{"compound": "Mg₅Ag₂In₄ intermetallic", "space_group": "Pbam, #55", "method": "r²SCAN", "avg. Bader vol. (Mg) [Å^3]": 7.3, "avg. Bader vol. (Ag) [Å^3]": 30.3, "avg. Bader vol. (In) [Å^3]": 34.2}